Simulation summary

formula, symmetry, system, functional, remark, b(¹⁸³W) (hyperfine tensor with A∥ = a + 2b) [MHz]
monoclinic hafnium oxide, "P2₁/c, no. 14", "W incorporated on the Hf sublattice complexed with an O vacancy, charge +2, spin 1, on the O site with 3 Hf at a mean 2.08 Å, about C1 symmetry, nucleus: W with 6 O at 1.93 to 2.23 Å, part of the defect and with the most spin", PBEsol on HSE06 geometries, "transition-metal guests' couplings missed their lab check; the orbital term is left out, and may be large; the isotropic part lacks core polarization", 14.1